First-principles data

We ran PW91 on Fe₂CoPdNi₄ (space group Pmmm) (remark: doubtful: it includes the strain energy of another functional's geometry) and found that its formation enthalpy is -0.06 eV/atom.

When WO3 (P21/c) is measured, the formation enthalpy is -200.84 kcal/mol, or -2.1773 eV/atom (298 K, yellow form). When WO₃ (space group P4̄2₁m) is calculated with r²SCAN, the formation enthalpy is -2.31 eV/atom.

When Ti₅FeSn₃ (space group P6₃/mcm) is calculated with PBE, the formation enthalpy is -0.35 eV/atom.

When K₂MgC₂O₆ (space group R3̄m) is calculated with PBEsol, the formation enthalpy is -1.97 eV/atom.

When HfTaSi4 (space group P2/c) is calculated with PBE, the formation enthalpy is -0.49 eV/atom.

We ran SevenNet-l3i5 (machine-learned potential) on CuSnAl₄O₈ (space group C2/m) and found that its formation enthalpy is -2.16 eV/atom.

When BaSrHfSnO₆ (space group P4/n) is calculated with PBE, the formation enthalpy is -2.82 eV/atom.

We ran RPBE on Zr₃NbN₄ (space group P6̄m2) (remark: doubtful: it includes the strain energy of another functional's geometry) and found that its formation enthalpy is -1.55 eV/atom.

When GaNbCGe (space group R3m) is calculated with PET-MAD-S 1.6 (machine-learned potential) (remark: doubtful: it relaxed to a cell whose proportions differ from the given one's by over 8%), the formation enthalpy is 0.23 eV/atom.

When LaY4P5 (space group R-3m) is calculated with r²SCAN, the formation enthalpy is -1.87 eV/atom.

Experiment gives FePO4 (Pnma) a formation enthalpy of -299.6 kcal/mol, or -2.165 eV/atom (heterosite). When olivine FePO₄ is calculated with r²SCAN (remark: not the ground state), the formation enthalpy is -2.13 eV/atom.

When CrTaNb₂N₄ (space group R3̄m) is calculated with LDA (remark: doubtful: it includes the strain energy of another functional's geometry), the formation enthalpy is -1.44 eV/atom.

When ZrSiN2 (space group Pmmn) is calculated with PET-OMat-S (machine-learned potential), the formation enthalpy is -0.81 eV/atom.

When Na₃AsSe₃ (space group P2₁3) is calculated with PBE, the formation enthalpy is -0.81 eV/atom.

When KLaHf₂Se₆ (space group P4/mmm) is calculated with PBEsol, the formation enthalpy is -1.34 eV/atom.

When HfMo₂VO₈ (space group P4̄m2) is calculated with PBEsol (remark: doubtful), the formation enthalpy is -2.43 eV/atom.